Computed values

Crystal & Symmetry & System & Method & Remark & Result \\
\hline
OH⁻-induced Si–O scission of SiF₃-OSi(NH₂)₃ (SiON cluster model) in water & - & explicit solvation by 3 further H2O, 1 mol dm⁻³ etchant, by an associative mechanism & ωB97M-V/C-PCM//B3LYP-D4 & this method missed its lab check; in ωB97M-V/SMD it lies below a neighboring minimum, so is no barrier from that side & free energy at 25 °C of the second activated complex (2 hydrogen transfers) relative to the sum of the individual reactant free energies 10.3 kJ mol⁻¹; Gibbs free energy of TS3 (Si-O bond formation) relative to the separated reactants at 25 °C -34.4 kJ mol⁻¹; TS4 Gibbs energy ΔG referenced to the separate reactants at 25 °C (transfer of hydrogen) -39.2 kJ mol⁻¹ \\
the reaction CH3N(CH3)CHC(CH3)(O)O* → CH3N(CH)CH3* + CH3C(O)O* on Cu(111) & - & - & harmonic transition-state theory on rev-vdW-DF2 & this method missed its lab check on barriers & base-10 logarithm of the forward reaction rate constant in s⁻¹ at 200 °C 7.9; base-10 logarithm of the forward reaction rate constant in s⁻¹ at 300 °C 8.8; base-10 logarithm of the forward reaction rate constant in s⁻¹ at 400 °C 9.5; common logarithm of the rate constant of the back reaction in s⁻¹ per site, at 300 °C and unit coverages 1.4 \\
(Mg, Ti)-codoped Al₀.₆₇Sc₀.₃₃N in the rocksalt structure (8.33% and 8.33% of cation sites, respectively) & - & fully relaxed, single Al₂₄Sc₁₆Ti₄Mg₄N₄₈ SQS & PBEsol & the same calculation in r2SCAN+rVV10 missed its lab check & energy difference from the wurtzite phase, E − E_wurtzite -58.9 meV per formula unit \\
the aqueous cleavage of the Hf-O bond of Hf(OH)3-OY(OH)2(H2O) (a cluster model of doped or mixed HfO2) by HF & - & 3 further explicit waters, etchant at 1 mol/L, a path on which the metal first binds the new group & ωB97M-V/C-PCM//B3LYP-D4 & this method missed its lab check; the metal has fewer neighbors than in many solids, so may react far more easily than its film; the metal may hold too few waters; ωB97M-V's barriers on metals are below measured ones; forms with a further bridge, which can be much lower, were left out & ΔG‡(25 °C, largest rise from reactants or any earlier minimum) 68.8 kJ mol⁻¹; log10 of the Eyring rate constant per bond (s⁻¹) at 25 °C and 1 M etchant 0.7 \\
4H-SiC & P63mc & interstitial Pt, net spin 1 μB at charge -1 and 0 μB at charge -2 & r2SCAN & such values missed their lab check & relaxation energy in charge state -1, from the equilibrium geometry of charge state -2 0.50 eV; Huang–Rhys S of the final charge state -1 after a vertical transition at the geometry of charge state -2 11; effective mode energy in charge state -1, one-dimensional -1/-2 configuration coordinate 40 meV; relaxation energy in charge state -2, from the equilibrium geometry of charge state -1 0.44 eV; Huang–Rhys S of the final charge state -2 after a vertical transition at the geometry of charge state -1 9.2; effective mode energy in charge state -2, one-dimensional -1/-2 configuration coordinate 41 meV \\
lithium tantalum oxide LiTaO₃ & #161 & structure type LiNbO₃, shear plane (011̄2), shear direction [01̄11], other σ_ij = 0 & RPBE & the same calculation in r2SCAN missed its lab check & τ_ideal (true shear stress, first peak) 8.42 GPa \\
β-Si₃N₄(0001) surface with 6.0 NH₂ and 6.0 NH groups per nm² & - & adsorbed product of the step Hf-N-H* + BCl3 → Hf-N-BCl2* + HCl (earlier: HfCl4 binds at N-H and loses Cl as HCl, then NH3 replaces the grafted group's Cl with NH2, releasing HCl (three times)), surface coverage 0.67 nm⁻² & r2SCAN on r2SCAN+rVV10 geometries & the product may have lower forms & adsorption-induced vacuum level shift ΔE_vac (relative to the surface without adsorbate) 1.43 eV \\
lone W adatom on W(110) capped with one pseudomorphic Nb monolayer & - & - & r2SCAN+rVV10 & functionals disagree on its spin; the added element's arrangement is assumed & d(ad–Nb), shortest, most stable site 2.50 Å; vertical adatom height in the most favourable adsorption site, referenced to the clean surface's outermost atom 1.91 Å; Bader charge at the lowest-energy site -0.63 e; magnitude of the adatom's Hirshfeld magnetic moment (spin only) at the lowest-energy site 1.07 Bohr magnetons \\
amorphous InGaZnO4 of low density (5.53 g/cm³) & - & O atom (bonded to 3 In and 1 Zn; 3.61 Å from the defect) at interstitial H (charge -1; as a hydroxyl; nearest metals Zn at 2.4 Å, Ga at 2.5 Å, In at 2.5 Å, In at 2.8 Å and Ga at 3.2 Å) & r2SCAN & such values missed their lab check; a learned potential made the glass; metals trap two of the electrons, and in HSE06 such forms are almost never as stable as charge +1; includes a lasting rearrangement of the glass & oxygen-17 quadrupolar coupling C_Q 2.08 MHz; asymmetry parameter of the nuclear quadrupole interaction 0.21 \\
merenskyite (PdTe₂) & - & geometry optimized at the r²SCAN level & HSE06 & without dispersion, so weakly bound layers or chains may lie too far apart & mean Fermi velocity v_F 9.13 ×10⁵ m/s \\
monoclinic ZrO2 & P21/c & Al on Zr's site, charge -1 & HSE06 & - & 7th shortest Al–O interatomic distance 2.81 Å; spring constant along the line from aluminum to the 7th closest oxygen atom -1.7 eV/Å² \\
Cu2O(100) with 5.6 bridging OH per nm² (a model of copper's native oxide) & - & reaction MoOF4 → MoOF3* + F*, 1.43 nm² cell & r2SCAN+rVV10 & - & Mo–O bond length of the newly formed bond in the product 2.07 Å; F–Cu bond length of the newly formed bond in the product 2.16 Å \\
B-Nb₂O₅ & #15 & scandium atom occupying a niobium lattice site, using elemental reference phases for the atomic chemical potentials & HSE06 & a hybrid suits this metal reservoir poorly; not checked against measurements & formation energy (E_F = E_g/2) 0.73 eV; defect charge state q (E_F at midgap) -2 e; formation energy E_f of the defect with charge 0 for a Fermi level at the top of the valence band 2.54 eV; formation energy E_f of the defect with charge -1 for a Fermi level at the top of the valence band 3.72 eV; formation energy E_f of the defect with charge -2 for a Fermi level at the top of the valence band 4.90 eV \\
α-Al2O3 & R-3c & Cr on Al's site, charge 0, spin 3/2, about C3 symmetry, nucleus: Al with 6 O at 1.85 to 1.97 Å, 3.49 Å from the atom with the most spin, mean of 3 alike & r2SCAN on HSE06 geometries & - & aluminum-27 nuclear quadrupole coupling eQV_zz/h 1.87 MHz; site spin magnetisation (Voronoi-cell integration) 0.002 electrons \\
self-trapped holes (a peroxide at charge +2) in amorphous Ga-Zn oxide (Ga:Zn = 2:1) & - & on atoms within a few Å of an O site at the top of the valence band, originally bonded to Zn at 1.86 Å, Zn at 1.87 Å, Zn at 1.90 Å & HSE06 & a learned potential made the glass; not checked against measurements, and a related check on crystals missed; one site in one model & (0/2+) level's depth below the conduction band minimum 2.39 eV; (0/2+) level relative to the valence band maximum 0.44 eV \\
the reaction CH3CCH3* → CH3CCH2* + H* on Al-terminated γ-TiAl(110) & - & - & rev-vdW-DF2 & this method missed its lab check & forward barrier E_a,fwd, referenced to the adsorbed reactant 0.89 eV \\
amorphous SiOCN with 11 at.% H (Si₄₀O₄₀N₁₈C₁₀H₁₄ model) & - & reaction Si-N + HCl → Si-Cl + H-N of one molecule with one Si-N bond, single representative site, d(Si–N) = 1.81 Å, attacked Si coordination: 2 O + 2 N, leaving N coordination: 3 Si, ∠Si–N–Si = 106° and 127° to the breaking bond & r2SCAN+rVV10 & the glass is a bond-switching model & ΔE_ZPE (free gas + empty glass → pre-reactive complex) 0.07 eV; zero-point vibrational energy correction to the reaction energy (isolated molecule and bare glass as reactants) 0.16 eV \\
bare Pnma-NiSi(010) (shortest cell edge along b) & - & surface Si atom (bonded to 5 Ni and Si, and to N of the adsorbate; 1.6 Å below the adsorbate-free surface's top heavy atom) beside reacted NF3 (split into N (on Ni and Si) and 3 × F (on Si)), surface coverage 0.89 nm⁻² & PBEsol ΔSCF on r2SCAN+rVV10 geometries & its lab check passed, but had no case like this; the thin slab distorts; the surface is metastable, as it has a lower form; other products may be lower & Fermi-referenced Si 2p3/2 XPS binding energy calibrated to a single measured peak 99.97 eV; silicon 2p3/2 core-electron binding energy shift (ΔCEBE) from the same level in the substrate 0.21 eV \\
O interstitial in an electrode/dielectric/electrode stack of amorphous ZrO₂ between TiN(001) & - & N = 8.6×10¹³ cm⁻², inside the electrode at 3.2 Å from interface 1 & PBEsol & one site in one model; not checked against measurements & formation energy at the metal gate Fermi level, chemical potential from O₂ molecules 1.55 eV \\
α-quartz SiO₂ & #154 & nitrogen atom occupying an oxygen lattice site adjacent to a gallium atom occupying a silicon lattice site, charge +1, spin 1/2, about C1 symmetry, nucleus: O with 2 Si at 1.59 to 1.63 Å, 2.72 Å from the atom with the most spin & HSE06 & - & l = 1 component of the spin population in the atom's PAW sphere 0.018 electrons \\
bare Mo(110) & - & bis(acetylacetonato)dioxomolybdenum adsorbed on a full inhibitor layer of aniline (bound by aniline → C6H6N* + ½ H2; 2.6 per nm²), less one molecule per cell,, 1.54 nm² cell & optB88-vdW//r2SCAN+rVV10 & not checked against measurements & adsorption energy for molecular (undissociated) adsorption, negative if favourable -5.10 eV \\
unsupported 8-cation-layer HfO₂ (100) slab cleaved from the monoclinic P21/c phase & - & clean slab & one-shot HSE06 on r2SCAN+rVV10 orbitals and geometries & this method missed its lab check; the k-mesh can miss a band edge & ionisation potential from the bulk valence band maximum averaged over the two faces 8.67 eV \\
TiSi2 & Fddd & Sc on Ti's site at the stacking fault on (001), with a shift of 1/4[110], axes b < a < c & r2SCAN & - & Bader charge of Sc at the site nearest the fault plane 1.39 e; nearest-neighbour distance of Sc at the site closest to the fault plane 2.612 Å; Bader charge of Sc far from the fault 1.38 e; nearest-neighbor distance of Sc far from the fault 2.603 Å; defect relaxation volume away from the fault, in the bulk-like region 6.7 Å3 \\
isolated neutral Be–Zn diatomic system & - & lowest electronic state found, unrestricted calculation & scalar-relativistic r2SCAN & - & ⟨S^2⟩ at 1.4 Å separation 2.02; ⟨S^2⟩ at 1.5 Å separation 2.02; ⟨S^2⟩ at 1.6 Å separation 2.02; ⟨S^2⟩ at 1.8 Å separation 0.34; ⟨S^2⟩ at 2 Å separation 0.30; ⟨S^2⟩ at 2.2 Å separation 0.21 \\